DFT results

BeLi₂Si (space group F-43m) by SCAN => orientationally averaged effective hole mass (harmonic average) 0.125 mₑ
InAsO4 (space group I41/a) by evGW@r2SCAN => calculated electronic band gap 4.36 eV
NbTaSr₂F₁₄ (space group Pm) by r²SCAN => a-axis lattice constant 4.873 angstrom, lattice constant b 7.216 angstrom, cell length c 6.717 angstrom, mass density 5.041 g/cm3, average nearest-neighbor distance 2.013 angstrom, lattice angle β of the conventional cell 94.31 degrees
Fe5NiGa2 (space group I4/mmm), -2% biaxial strain in the (100) plane by optB86b-vdW => density of states N(E) averaged over approximately E_F ± 0.2 eV 0.758 states/eV per atom, spin polarization ratio near the Fermi energy -40.43 %, max. atomic spin moment m_s 2.339 μB
MoWSi₂ (space group P4mm) by PET-OMAD-S (machine-learned potential) => elastic constant C44 182.1 GPa, ν_VRH 0.246, longitudinal sound velocity v_l (polycrystalline) 6.308 km s⁻¹, transverse sound velocity v_t of the polycrystalline aggregate 3.660 km s⁻¹, Debye temperature from elastic wave velocities 503.8 K
chalcopyrite CdGeP₂, ε_biax = -3% in the (110) plane, all other strains zero by r²SCAN => lowest ω_opt(Γ) (< 0 if imaginary) 57.79 cm-1
Co₂Pd₃Mg (space group P-3m1) by r²SCAN (remark: without LO-TO splitting) => top zone-centre optical mode 309 cm-1
Sr4Cd (space group Pm-3m) by r²SCAN => mass density 2.863 g/cm3, average nearest-neighbor distance 3.493 angstrom, a-axis lattice constant 6.451 angstrom, mean Cd-site bond distance (CN = 6) 3.226 angstrom